First-principles data

- LiCuAg2ZrSe4 [No. 111]: TM (remark: doubtful: the cell and its end members may not have kept one structure) alloy formation enthalpy from the P-43m parent compounds LiAg3ZrSe4 and LiCu3ZrSe4 -14.55 meV/atom